Computed values

crystal & system & method & remark & result \\
\hline
diffusion of the pair of substitutional C and a vacancy on Si sites in bulk C54 TiSi2 & - & GGA-PBEsol & the same calculation in r2SCAN missed its lab check & migration activation energy 1.22 eV \\
zinc oxide (ZnO) & native oxygen interstitial, spin state with total moment 1 μB for defect charge +1 and 0 μB for defect charge 0 & HSE06 & such barriers missed their lab check, and real ones can be far lower & classical electron capture barrier at charge +1 from the configuration coordinate diagram 0.05 eV \\
(111) surface of germanium with every outermost atom terminated by a single hydrogen atom & etch step (*Ge)SiH2(OH) + HF(g) + H2O(g) → *GeH + H2O(g) + SiH2F(OH)(g) (HF breaking the last Si-Ge back bond, with H2O as the proton's relay), 1.25 nm² supercell & HSE06-D3(BJ)//r²SCAN+rVV10 with a ωB97M-V cluster correction & r2SCAN+rVV10 missed its lab check on barriers & activation barrier relative to the adsorbed reactants 1.05 eV; transition-state energy minus the sum of the isolated reactant energies 0.20 eV; reverse barrier height measured from the adsorbed product state 1.76 eV \\
polar o-Hf0.5Zr0.5O2 co-doped on the cation sublattice with La (3.12%) and P (3.12%) & zero stress, single Hf15Zr15LaPO64 SQS, single domain, axis 1 ∥ long axis, axis 3 ∥ P (fluorite reference) & r²SCAN & not checked against measurements & elastic tensor component C44 84 GPa; elastic tensor component C55 72 GPa; elastic tensor component C66 109 GPa \\